Computed values

Compound	Case	Functional	Remark	Result
vacant Ga site near the interface of pseudomorphic Al<sub>0.5</sub>Ga<sub>0.5</sub>N on GaN(0001)	6.2 Å into the GaN from interface 1, the Ga face, (0001), of GaN against Al0.5Ga0.5N, at a site bonded to 4 N	r2SCAN meta-GGA	one site in one model; a metastable level in HSE06; the defect moves or rebonds away from this site; the same calculation in HSE06 missed its lab check	trap energy E<sub>T</sub> − E<sub>V</sub> for the +3/+2 transition, with respect to the GaN valence band 0.35 eV
interstitial O at the interfaces of SiO<sub>2</sub> on both polar surfaces of GaN	0.2 Å into the GaN from interface 1, the Ga face, (0001), of GaN against SiO2, bonded to 2 Ga + 1 N at charge +2, bonded to 3 Ga at charge -2	HSE06 hybrid DFT	one site in one model; one charge is only metastable; this method missed its lab check	trap energy E<sub>T</sub> − E<sub>V</sub> for the +2/+1 transition, with respect to the GaN valence band -0.39 eV; E<sub>c</sub> − E(+2/+1), GaN 3.60 eV; thermodynamic transition level ε(+2/+1) relative to the valence band maximum of amorphous SiO<sub>2</sub> 0.65 eV; E<sub>C</sub> − E<sub>t</sub> (+2/+1, a-SiO<sub>2</sub>) 6.83 eV
complex of one nitrogen vacancy and 2 hydrogen atoms near the interface of Si<sub>3</sub>N<sub>4</sub> on the polar surfaces of GaN	1.4 Å into the GaN from interface 1, the Ga face, (0001), of GaN against Si3N4	TASK	one site in one model; a metastable level in HSE06; its depth differs with its charge; the same calculation in HSE06 missed its lab check	trap energy E<sub>T</sub> − E<sub>V</sub> for the 0/-1 transition, with respect to the GaN valence band 2.76 eV
O vacancy with 2 N in place of 2 O beside it near the interface of Al2O3 on GaN(0001)	0.8 Å into the amorphous Al2O3 from interface 1, the Ga face, (0001), of GaN against Al2O3	HISS	one site in one model; a metastable level in HSE06; involves a charge at which two N have bonded as N2 or its anion; the defect moves or rebonds away from this site; includes a wider rearrangement of the stack; the same calculation in HSE06 missed its lab check	trap energy E<sub>T</sub> − E<sub>V</sub> for the +3/+2 transition, with respect to the GaN valence band 1.93 eV; trap energy E<sub>T</sub> − E<sub>V</sub> for the +2/+1 transition, with respect to the GaN valence band 2.22 eV
vacant N site near the boundary between Al<sub>2</sub>SiO<sub>5</sub> and GaN(0001)	1.5 Å into the GaN from interface 1, the Ga face, (0001), of GaN against Al2SiO5, at a site bonded to 4 Ga	HSE06 hybrid DFT	one site in one model; a metastable level; this method missed its lab check	trap energy E<sub>T</sub> − E<sub>V</sub> for the 0/-1 transition, with respect to the GaN valence band 2.76 eV; E<sub>c</sub> − E(0/-1), GaN 0.45 eV; thermodynamic transition level ε(0/-1) relative to the valence band maximum of amorphous Al<sub>2</sub>SiO<sub>5</sub> 3.55 eV; E<sub>C</sub> − E<sub>t</sub> (0/-1, a-Al<sub>2</sub>SiO<sub>5</sub>) 2.17 eV
Ga dangling bond (backed by three N) with added SH near the interface of HfO2 on GaN(0001)	0.7 Å into the GaN from interface 1, the Ga face, (0001), of GaN against HfO2	TASK	one site in one model; a lower structure may be missing; the passivant also bonds to other atoms; its depth differs with its charge; the same calculation in HSE06 missed its lab check	trap energy E<sub>T</sub> − E<sub>V</sub> for the +2/0 transition, with respect to the GaN valence band 0.30 eV
V_Ga-H complex near the interface of coherently strained Al<sub>0.25</sub>Ga<sub>0.75</sub>N on GaN(0001)	4.2 Å into the Al0.25Ga0.75N from interface 1, the Ga face, (0001), of GaN against Al0.25Ga0.75N	HSE06 hybrid DFT	one site in one model; one charge is only metastable; the defect moves or rebonds away from this site; a broken-symmetry spin state; this method missed its lab check	trap energy E<sub>T</sub> − E<sub>V</sub> for the +2/+1 transition, with respect to the GaN valence band -0.26 eV